Simulation summary

Crystal, Case, Method, Remark, Result
reduced-density amorphous InGaZnO4 (ρ = 5.24 g cm⁻³), "Ga atom (bonded to 4 O at 1.82 to 1.87 Å) (the lower in coupling of 2 such), defect-free, quenched sample 8", HSE06 on r2SCAN geometries, such values missed their lab check; a learned potential made the glass, nuclear quadrupole coupling constant C_Q of ⁷¹Ga -14.1 MHz
amorphous In-Ga-Zn oxide (In:Ga:Zn = 1:2:1), "Ga atom (bonded to 4 O at 1.83 to 1.88 Å) (the higher in coupling of 2 such), defect-free, quenched sample 2", r2SCAN with semicore states, such values missed their lab check; a learned potential made the glass, nuclear quadrupole coupling constant C_Q of ⁷¹Ga 12.6 MHz
amorphous GaZnO_x (Ga/Zn = 1/1), "Ga atom (with a share of the trapped electrons; neighbours O at 1.83, 1.85 and 1.92 Å; nearest metal Zn at 2.51 Å; 1.6 Å from the defect) at an O vacancy holding one H (charge -1; as H on metal; the missing O was bonded to 2 Ga and 2 Zn; nearest metals Ga at 1.5 Å, Ga at 1.6 Å, Zn at 1.9 Å, Zn at 2.4 Å and Zn at 2.9 Å)", LAK on r2SCAN geometries, "such values missed their lab check; a learned potential made the glass; metals trap two of the electrons, and in HSE06 such forms are almost never as stable as charge +1", nuclear quadrupole coupling constant C_Q of ⁷¹Ga 19.1 MHz; quadrupolar asymmetry 0.50
amorphous In-Ga oxide (In:Ga = 1:5), "Ga atom (bonded to 5 O; 3.76 Å from the defect) at interstitial H (charge -1; as H on metal; nearest metals Ga at 1.6 Å, Ga at 2.6 Å, Ga at 3.1 Å, Ga at 3.2 Å and Ga at 3.3 Å)", HSE06 on r2SCAN geometries, such values missed their lab check; a learned potential made the glass; usually not the lowest form at this charge, nuclear quadrupole coupling constant C_Q of ⁷¹Ga 18.8 MHz
amorphous In-Ga oxide (In:Ga = 1:1), "Ga atom (bonded to 4 O at 1.81 to 1.88 Å), defect-free, quenched sample 1", HSE06 on r2SCAN geometries, such values missed their lab check; a learned potential made the glass, nuclear quadrupole coupling constant C_Q of ⁷¹Ga 15.1 MHz
amorphous In-Ga-Zn oxide (In:Ga:Zn = 1:3:2), "Ga atom (with a share of the trapped electrons; neighbours O at 1.87, 1.89 and 1.95 Å; nearest metal Zn at 2.57 Å; 1.38 Å from the defect) at an O vacancy (charge 0; the missing O was bonded to 1 In, 1 Ga and 2 Zn; nearest metals Ga at 1.4 Å, Zn at 1.4 Å, In at 2.5 Å, Zn at 2.7 Å and Zn at 3.4 Å)", r2SCAN, such values missed their lab check; a learned potential made the glass, nuclear quadrupole coupling constant C_Q of ⁷¹Ga -24.2 MHz; quadrupolar asymmetry 0.45
amorphous Ga2O3, "Ga atom (bonded to 4 O at 1.84 to 1.93 Å), defect-free, quenched sample 4", LAK on r2SCAN geometries, such values missed their lab check; a learned potential made the glass, nuclear quadrupole coupling constant C_Q of ⁷¹Ga -18.0 MHz